DFT results

## Mg:Hf₀.₅Zr₀.₅O₂ in the antipolar Pbca phase, 3.12 cation% Mg, with compensating V_O on 1.56% of O sites, film constrained in plane to the (001) net of the polar phase, biaxially strained by -3%, own lowest-energy orientation, alloy modeled by one Zr₁₆Hf₁₅MgO₆₃ SQS
HSE06 on r2SCAN+rVV10 geometries results
remark: not checked against measurements
energy relative to the polar o-phase (Pca2_1) film: -82.8 meV per formula unit

## Al/Nb co-doped tetragonal HfO₂ (P42/nmc) with 6.25% Al and 6.25% Nb on the cation sites, film constrained in plane to the (001) net of the polar phase, biaxially strained by +2%, own lowest-energy orientation, alloy modeled by one Hf₂₈Al₂Nb₂O₆₄ SQS
r2SCAN+rVV10 results
remark: the tetragonal cell is distorted, and is tetragonal only on average
effective coordination number (ECN) of Al: 4.0
average length of bonds to Al: 1.803 Å
effective coordination number (ECN) of Hf: 6.1
average length of bonds to Hf: 2.112 Å
effective coordination number (ECN) of Nb: 5.5
average length of bonds to Nb: 1.993 Å

## non-crystalline InGaZnO₄, Ga atom (bonded to 4 O; 3.67 Å from the defect) at an O vacancy holding one H (charge -1; as H on metal; the missing O was bonded to 1 In, 1 Ga and 1 Zn; nearest metals In at 1.6 Å, Ga at 1.7 Å, Zn at 2.5 Å, Zn at 2.7 Å and Ga at 3.7 Å)
HSE06 on r2SCAN geometries results
remark: such values missed their lab check; a learned potential made the glass; metals trap two of the electrons, and in HSE06 such forms are almost never as stable as charge +1
⁷¹Ga QCC (C_Q): -13.7 MHz

## reaction TiCl4(g) + 3 Al(CH3)3(g) → Al3Ti(s) + 5/2 C2H6(g) + 4 CH3Cl(g)
ωB97M-V with measured sublimation enthalpies and rev-vdW-DF2's formation energy of the solid results
remark: this method missed its lab check
reaction enthalpy ΔH at T = 298 K: 2.38 eV

## quartz (SiO₂) (P3₂21, No. 154), O-site vacancy complexed with a Zr substitutional on Si, charge +1, spin 1/2, about C1 symmetry, nucleus: Zr with 3 O at 1.89 Å, part of the defect, 3.03 Å from the atom with the most spin
r2SCAN on HSE06 geometries results
remark: this charge is never the stable one; the isotropic part is numerically unsure by about 3 MHz; the isotropic part lacks core polarization; in a test radical the isotropic part was over 25% off the all-electron value
⁹¹Zr isotropic hyperfine coupling constant: -246 MHz

## clean Rh(111) surface, C atom (bonded to 3 H and C) of intact adsorbed EtCOOH, adsorbed at an areal density of 1.01/nm²
r2SCAN ΔSCF on r2SCAN+rVV10 geometries results
remark: its lab check passed, but had no case like this; the hole is probably overscreened in this small cell; a charge-transfer final state, so the main line may lie higher
carbon 1s electron binding energy below the Fermi level after calibration against a single experimental peak: 285.59 eV

## clean Ru(0001) surface, reaction HfCl4 → HfCl3* + Cl* at a full inhibitor layer of butylamine (bound by BuNH2 → C4H10N* + ½ H2; 2.5 per nm²), less one molecule per cell,, at a gas pressure of 10 Pa, in a 1.57 nm² simulation cell
transition-state theory on optB88-vdW//r2SCAN+rVV10 results
remark: not checked against measurements; the product can fall back, so it assumes a further step that takes 1 s; with estimated vibrations
log10 of the net turnover frequency in s⁻¹ at 150 °C, neglecting competing reactions: -1.3
log10 of the net turnover frequency in s⁻¹ at 250 °C, neglecting competing reactions: -0.9
log10 of the net turnover frequency in s⁻¹ at 350 °C, neglecting competing reactions: -0.7

## OH-covered Cu₂O(100) (5.6 bridging OH per nm²), a model for native Cu oxide, reaction pyridine → C5H4N* + H* (by C-H scission), supercell area of 1.43 nm²
r2SCAN+rVV10 results
atoms-in-molecules (AIM) charge of the reacting Cu atom at the transition state: 0.56 e
atoms-in-molecules (AIM) charge of the reacting O atom at the transition state: -1.18 e
atoms-in-molecules (AIM) charge of the reacting C atom at the transition state: -0.32 e
atoms-in-molecules (AIM) charge of the reacting H atom at the transition state: 0.43 e

## an isolated pair of neutral Be and S atoms, lowest electronic state found, classical scattering by the repulsive part of the potential, S striking Be at rest, by laboratory energy
scalar-relativistic r2SCAN results
remark: not checked against measurements
cross-section for nuclear stopping at an energy of 456 eV: 261 eV Å²
cross-section for nuclear stopping at an energy of 1367 eV: 370 eV Å²
cross-section for nuclear stopping at an energy of 4557 eV: 486 eV Å²
cross-section for nuclear stopping at an energy of 13672 eV: 485 eV Å²

## C at an interstitial site in the Σ9(114)[11̄0] symmetric tilt grain boundary of bcc Mo, C boundary coverage Γ = 1/(0.21 nm²), extension normal to the boundary at 0 K with the in-plane lattice clamped, bicrystal with 36 sites, least width 4.5 Å and 14 Å between adjacent boundaries, its length with clean boundaries defining zero strain
r2SCAN results
distance between the C-Mo neighbours that the load stretches most (at the highest stress): 2.69 Å
radius of the largest void, to the nearest nucleus (at the highest stress): 2.2 Å
largest lateral slip between neighbouring atoms (at the highest stress): 0.2 Å

## trigonal Cu₂HfP₂ (P3̄m1, No. 164), at the r2SCAN equilibrium geometry
r2SCAN + Boltzmann transport with a constant relaxation time results
remark: this method missed its lab check on Hall coefficients for a constant mean free path; the mean Hall coefficient's sign depends on the scattering that is assumed
normal Hall coefficient at 295 K (low field along a, negative for n-type conduction): -3.91 ×10⁻¹⁰ m³/C
initial slope dρ_H/dB of the ordinary Hall resistivity at 295 K for B ∥ c (negative if electron-like): 25.2 ×10⁻¹⁰ m³/C
orientationally averaged weak-field ordinary Hall coefficient at 295 K: 5.80 ×10⁻¹⁰ m³/C

## wurtzite-type ZnS with calcium substituted on 16.7% of the cation sites, cell and ions relaxed to zero stress, single Zn₄₀Ca₈S₄₈ SQS cell
r2SCAN+rVV10 results
remark: not checked against measurements; functionals disagree widely
piezoelectric coupling coefficient kt^2: 9.4 %

## the gas-phase ion-pair formation e⁻ + TaCl(NMe2) → Ta(NMe2)⁺ + Cl⁻ + e⁻
B2GP-PLYP-D3(BJ)//ωB97X-D3(BJ) results
remark: not checked against measurements; a ground state's spin is unsure
thermodynamic energy threshold E_thr at 0 K: 8.04 eV

## orthorhombic Y₃Ge₅, r²SCAN meta-GGA geometry, axes labelled b, c, a from longest to shortest
r2SCAN results
(ρ₀λ)_a, constant mean free path: 36.9 ×10⁻¹⁶ Ω m²
product of bulk resistivity and electron mean free path for current along b, with constant mean free path: 19.3 ×10⁻¹⁶ Ω m²
ρ₀λ product along c (constant mean free path approximation): 60.5 ×10⁻¹⁶ Ω m²
ρ·λ (constant-MFP model, with ρ taken as 3/Tr σ): 31.4 ×10⁻¹⁶ Ω m²

## C vacancy near the interface of SiO2 on 4H-SiC(11-20), site coordinated to 4 Si in the 4H-SiC layer, at a distance of 3.8 Å from interface 2
HISS results
remark: one site in one model; includes a wider rearrangement of the stack; the same calculation in HSE06 missed its lab check
defect level (+2/0) above EV of 4H-SiC: 1.45 eV

## cassiterite (SnO₂), H interstitial defect complexed with a Sn-site vacancy, charge -2, spin 1/2, about C1 symmetry, nucleus: Sn with 6 O at 2.02 to 2.07 Å, 2.07 Å from the atom with the most spin
r2SCAN on HSE06 geometries results
Voronoi spin population of the atom: -0.007 electrons